Computed values

NpPd2Ge2 (space group I4/mmm), (100) surface, 4.1 Å film by GGA-PBEsol → mean distance to the nearest neighbour 2.548 Å, distance between the film's outermost nuclei 2.639 Å, shortest distance between two atoms 2.445 Å
(100) monoclinic Pt4Rh3Ru2 surface (space group #12), 10.9 Å film by r²SCAN → mean distance to the nearest neighbour 2.627 Å, distance between the film's outermost nuclei 10.11 Å, shortest distance between two atoms 2.594 Å